DFT results

Compound  Space group  System  Theory  Remark  Result
Na3 O3 Sb1  I4̄3m, no. 217  neutral O vacancy, 28-atom host supercell, chemical potentials taken from the elemental phases  PBE  doubtful: it includes the strain energy of another functional's geometry  formation energy 4.18 eV
Cu1 O3 Sr2  Immm, no. 71  neutral Sr vacancy, 30-atom host supercell, chemical potentials taken from the elemental phases  r²SCAN  doubtful: it includes the strain energy of another functional's geometry  formation energy 6.32 eV
zinc-blende CdO(110) surface  -  7.2 Å slab  PBEsol  doubtful  shortest distance between two atoms 2.070 Å
Al1 As1 In2 P2  P3m1, no. 156  -  LDA  -  hole mass (harmonic mean over directions) 0.132 m_e
Al2 Ga2 In1 Sb5(112̄0) surface  R3m, no. 160  8.9 Å slab  PBE  -  ionization potential 4.68 eV
B3AlN4  P3m1  (11-20) surface, 6.7 Å film  PBEsol  -  surface energy 1.13 J/m2
Mg3HgS3Se  Pm  neutral Se vacancy, 32-atom cell  HSE06@PBE  -  theoretical widest gap near the Fermi level 2.598 eV; theoretical gap between filled and empty levels 2.598 eV
As1 In4 P3  Cm, no. 8  -  PBE  -  mean distance from P to its 4 nearest neighbours 2.585 Å; mean distance from As to its 4 nearest neighbours 2.641 Å
Hf1 Se4 Ti1  P3̄m1, no. 164  Bi dopant on a Hf site, on 1 of 4 sublattice sites  PET-OMAD-S (machine-learned potential)  doubtful: it includes the strain energy of another functional's geometry  substitution energy 4.08 eV
Bi1 S3 Sb3 Te3  -  Sn dopant on a Sb site (site 2 of 3) in a sheet, on 1 of 6 sublattice sites  r²SCAN  -  substitution energy -0.03 eV
CoCu  C2/m  (100) surface, 12.3 Å film  EAM (force field)  -  surface energy 1.69 J/m2
Al4 Ta1 Ti1(010) surface  Amm2, no. 38  9.7 Å slab  PET-OMat-S (machine-learned potential)  -  surface energy 1.75 J/m2
B3N2P  Cm  -  MACE-MPA-0 (machine-learned potential)  doubtful  bulk modulus 90 GPa
In1 N6 Sc5(100) surface  C2/m, no. 12  14.3 Å slab  PBE  -  electron affinity 2.89 eV
hcp Zn  P63/mmc  (0001) surface, 16.8 Å film  PBEsol  -  mean distance to the nearest neighbour 2.612 Å; distance between the film's outermost nuclei 14.29 Å; shortest distance between two atoms 2.612 Å
Ge2Bi3SbTe8  Pm  sheet, 2 layers  LDA  -  theoretical band gap 0.50 eV